DFT results

| formula | method | remark | thermochemical reaction threshold ΔE(0 K) [eV] |
|---|---|---|---|
| reaction SnOF(g) + e⁻ → SnF⁺(g) + O(g) + 2e⁻ | B2GP-PLYP-D3(BJ)//ωB97X-D3(BJ) | not checked against measurements | 10.57 |
| dissociative attachment process e + AsH₃ → H⁻ + AsH₂ in the gas phase | CCSD(T)//ωB97X-D3(BJ) | not checked against measurements | 2.39 |
| the gas-phase dissociative electron attachment e⁻ + InCl(NEt2) → InCl + NEt2⁻ | B2GP-PLYP-D3(BJ)//ωB97X-D3(BJ) | not checked against measurements | -0.09 |
| gas-phase dissociative ionization e⁻ + SiEt3Cl → SiEt3⁺ + Cl + 2 e⁻ | r2SCAN-D4//ωB97X-D3(BJ) | not checked against measurements | 11.04 |